rhombohedral Ga6NP4As (R3, #146) / r2SCAN+D3(BJ)+SOC / volume 18.6 Å³ per atom
orthorhombic Ir2CaBaGe6 (Amm2, #38), at 12 GPa / LDA / volume 17.8 Å³ per atom
HfIrCu (Cmcm), +0.8% biaxial strain in the (010) plane / AM05 / volume 15.8 Å³ per atom
rhombohedral Al2AgBa (R-3m, #166) / PBEsol / volume 25.9 Å³ per atom
cubic AlCuNiTi (F-43m, #216), +1% isotropic strain within the (001) plane / MACE-MPA-0 (machine-learned potential) / volume 13.3 Å³ per atom
orthorhombic ZnRu3 (Pmmm, #47) / SevenNet-0 (machine-learned potential) / volume 13.9 Å³ per atom
Ca5S4Se (I4/mmm) / SG4 / volume 23.0 Å³ per atom
monoclinic Sc2CaSrAs2O2 (Pm, #6) / r²SCAN / volume 21.7 Å³ per atom